| Crystal | Space group | Functional | ΔE = E(FM) − E(lowest order, noncollinear included) [meV per magnetic atom] |
|---|---|---|---|
| rhombohedral La<sub>7</sub>Zr<sub>5</sub>Os<sub>3</sub>O<sub>28</sub> | R-3m | DFT-r2SCAN | 140 |
| ScFeAsTe | P3m1 | DFT-r2SCAN | 129 |
| cubic KSr<sub>3</sub>AlTiRu<sub>2</sub>O<sub>12</sub> | Fd-3m | DFT-r2SCAN | 108 |
| monoclinic Ba<sub>2</sub>Sr<sub>2</sub>MnFeTaWO<sub>12</sub> | Cc | DFT-r2SCAN | 95 |
| tetragonal CrWO<sub>4</sub> | I4<sub>1</sub>md | r²SCAN+U | 0.0 |